Compound  System  Functional  Remark  Result
NH2- and NH-covered beta-phase Si3N4(0001) (6.0 and 6.0 per nm², respectively)  surface N atom (bonded to 2 H, and to O of the adsorbate; accepting an H bond from N; 0.6 Å above the adsorbate-free surface's top heavy atom) beside reacted atomic O (turned into H2NO (with NH2 from the slab, on Si)), at a coverage of 0.67/nm²  r²SCAN+rVV10  other products may be lower  d(N–H) 1.02 Å; substrate–adsorbate bond distance d(N–O) 1.44 Å; H···A contact length of the accepted hydrogen bond (D = N) 1.98 Å
α-cristobalite SiO2(101) slab with single (Q3) silanols at a coverage of 4.9 nm⁻²  N atom (in Cl2H2NZr; bonded to 2 H and Zr; accepting an H bond from O) of the adsorbed product of the step O-ZrCl3* + NH3 → O-ZrCl2(NH2)* + HCl (earlier: ZrCl4 binds at O-H and loses Cl as HCl), at a coverage of 0.61/nm²  r²SCAN+rVV10  the product may have lower forms  d(N–H) 1.01 Å; d(N–Zr) 2.07 Å; H···A contact length of the accepted hydrogen bond (D = O) 1.81 Å; vertical distance above the highest heavy atom of the adsorbate-free surface 1.5 Å